amorphous C86Si14 at 2.737 g/cm³ by r²SCAN+rVV10 (remark: a learned potential made the glass) → κ_min (Cahill-Pohl, 300 K) 1.8 W m⁻¹ K⁻¹, κ_min (Cahill-Pohl, high-T limit) 3.4 W m⁻¹ K⁻¹, longitudinal acoustic velocity 11.9 km/s, v_T 6.80 km/s
a-Al–Ta–Hf–O (15.5 at.% Al, 12.8 at.% Ta, 5.4 at.% Hf and 66.2 at.% O) by r²SCAN+rVV10 (remark: a learned potential made the glass) → κ_min (Cahill-Pohl, 300 K) 0.99 W m⁻¹ K⁻¹, κ_min (Cahill-Pohl, high-T limit) 1.1 W m⁻¹ K⁻¹, longitudinal acoustic velocity 5.14 km/s, v_T 2.75 km/s
a-Al–Ge–Si–B–O (26.4 at.% Al, 5.4 at.% Ge, 3.4 at.% Si, 3.1 at.% B and 61.8 at.% O) by r²SCAN+rVV10 (remark: a learned potential made the glass) → κ_min (Cahill-Pohl, 300 K) 1.3 W m⁻¹ K⁻¹, κ_min (Cahill-Pohl, high-T limit) 1.6 W m⁻¹ K⁻¹, longitudinal acoustic velocity 7.11 km/s, v_T 3.89 km/s
a-GeSiTe (atomic ratio Ge:Si:Te = 36:27:37) by r²SCAN+rVV10 (remark: a learned potential made the glass; its conductivities tend to be high) → κ_min (Cahill-Pohl, 300 K) 0.41 W m⁻¹ K⁻¹, κ_min (Cahill-Pohl, high-T limit) 0.43 W m⁻¹ K⁻¹, longitudinal acoustic velocity 3.32 km/s, v_T 1.89 km/s
a-Si–Mg–O (28.6 at.% Si, 7.1 at.% Mg and 64.3 at.% O) by r²SCAN+rVV10 (remark: a learned potential made the glass) → κ_min (Cahill-Pohl, 300 K) 1.1 W m⁻¹ K⁻¹, κ_min (Cahill-Pohl, high-T limit) 1.2 W m⁻¹ K⁻¹, longitudinal acoustic velocity 5.80 km/s, v_T 3.43 km/s
amorphous Sn78Al22 oxide by r²SCAN+rVV10 (remark: a learned potential made the glass) → κ_min (Cahill-Pohl, 300 K) 1.0 W m⁻¹ K⁻¹, κ_min (Cahill-Pohl, high-T limit) 1.2 W m⁻¹ K⁻¹, longitudinal acoustic velocity 5.48 km/s, v_T 2.84 km/s
amorphous Al52Si35Ta13 oxide by r²SCAN+rVV10 (remark: a learned potential made the glass) → κ_min (Cahill-Pohl, 300 K) 1.1 W m⁻¹ K⁻¹, κ_min (Cahill-Pohl, high-T limit) 1.2 W m⁻¹ K⁻¹, longitudinal acoustic velocity 5.66 km/s, v_T 3.22 km/s
a-Sn–Si–Zn–O (22.5 at.% Sn, 9.2 at.% Si, 2.4 at.% Zn and 65.9 at.% O) by r²SCAN+rVV10 (remark: a learned potential made the glass) → κ_min (Cahill-Pohl, 300 K) 0.92 W m⁻¹ K⁻¹, κ_min (Cahill-Pohl, high-T limit) 1.0 W m⁻¹ K⁻¹, longitudinal acoustic velocity 4.93 km/s, v_T 2.61 km/s